DFT results

niccolite (nickel arsenide) (r2SCAN-optimized geometry) was studied in PBEsol + Boltzmann transport with a constant mean free path (remark: the same calculation in r2SCAN missed its lab check; the lattice has imaginary phonons at 295 K in one or more functionals; the mean Hall coefficient's sign depends on the scattering that is assumed), where its ordinary RH at 295 K (H ∥ a, low-field limit, negative if electron-like) equals -0.020 ×10⁻¹⁰ m³/C, its ordinary Hall coefficient R0 in the low-field limit (T = 295 K, H ∥ c, negative for electrons) equals -1.34 ×10⁻¹⁰ m³/C and its directionally averaged low-field Hall coefficient R0 at T = 295 K equals -0.459 ×10⁻¹⁰ m³/C.